Computed values

## C1 Co1 Zr1 [P-62m], point defect v_{Co}×, 27-atom cell, chemical potentials of the pure elements
DFT (r2SCAN) results
defect formation enthalpy ΔHf: 0.2 eV

## Sc3 Sn2 Zr1 [P-4m2], point defect v_{Zr}×, 24-atom cell, chemical potentials of the pure elements
DFT-PBEsol results
defect formation enthalpy ΔHf: 1.6 eV

## Ir1 Nb6 W1 [Amm2], point defect v_{Nb}× (site 2 of 4), 32-atom cell, chemical potentials of the pure elements
DFT (r2SCAN) results
defect formation enthalpy ΔHf: 2.4 eV

## As1 Ba1 Cu1 S4 [I-4], point defect S_{i}×, 28-atom cell, chemical potentials of the pure elements
DFT (LDA) results
remark: doubtful: it includes the strain energy of another functional's geometry
defect formation enthalpy ΔHf: -0.1 eV

## La2 Pt3 Si4 V1 [P-4m2], point defect Si_{Pt}× (5-fold site), 30-atom cell, chemical potentials of the pure elements
r2SCAN+rVV10 results
remark: doubtful: it includes the strain energy of another functional's geometry
defect formation enthalpy ΔHf: 1.7 eV

## Bi1 Cl6 Mg1 Rb1 [P312], point defect H_{i}×, 27-atom cell, chemical potentials of the pure elements
DFT (LDA) results
remark: doubtful: it includes the strain energy of another functional's geometry
defect formation enthalpy ΔHf: 1.4 eV

## Br1 Ca2 H3 [P-3m1], point defect Ca_{i}×, 54-atom cell, chemical potentials of the pure elements
hybrid DFT (HSE06) results
defect formation enthalpy ΔHf: 5.2 eV

## Cd4Hg2Se5Te [P3m1], neutral H interstitial, 48-atom cell, from the pure elements
r2SCAN+SOC results
remark: doubtful: it includes the strain energy of another functional's geometry
defect formation enthalpy ΔHf: 1.4 eV

## S5 Se5 Sn4 Ti1, point defect S_{Se}× (site 5 of 5) in a sheet, 30-atom cell, chemical potentials of the pure elements
hybrid DFT (HSE06) results
defect formation enthalpy ΔHf: -0.1 eV

## Cd2 S3 Se1 Zn2 [P2], point defect v_{Se}×, 32-atom cell, chemical potentials of the pure elements
hybrid DFT (HSE06) results
remark: doubtful: it includes the strain energy of another functional's geometry
defect formation enthalpy ΔHf: 3.0 eV

## K2 Nb1 O6 Sn1 [Fm-3m], point defect v_{Nb}×, 40-atom cell, chemical potentials of the pure elements
hybrid DFT (HSE06) results
remark: doubtful: it includes the strain energy of another functional's geometry
defect formation enthalpy ΔHf: 23.8 eV

## C5 Ta2 W1 Zr2 [C2/m], point defect v_{Zr}×, 30-atom cell, chemical potentials of the pure elements
r2SCAN+rVV10+SOC results
remark: doubtful: it includes the strain energy of another functional's geometry
defect formation enthalpy ΔHf: 5.7 eV

## Al3 Co1 Cu1 Hf3 Rh1 [P-6], point defect Cu_{Hf}×, 27-atom cell, chemical potentials of the pure elements
DFT (r2SCAN) results
defect formation enthalpy ΔHf: 2.3 eV

## Hf1 N1 W1 [P3m1], point defect v_{Hf}×, 27-atom cell, chemical potentials of the pure elements
rev-vdW-DF2 results
remark: doubtful: it includes the strain energy of another functional's geometry
defect formation enthalpy ΔHf: 3.3 eV

## In1 Pd4 Sc2 Y1 [R-3m], point defect Y_{In}×, 32-atom cell, chemical potentials of the pure elements
PET-OMat-S (machine-learned potential) results
defect formation enthalpy ΔHf: -0.1 eV

## Ag1 Cl6 Pd1 Tl2 [Fm-3m], point defect v_{Ag}×, 40-atom cell, chemical potentials of the pure elements
DFT-PBEsol results
defect formation enthalpy ΔHf: 0.2 eV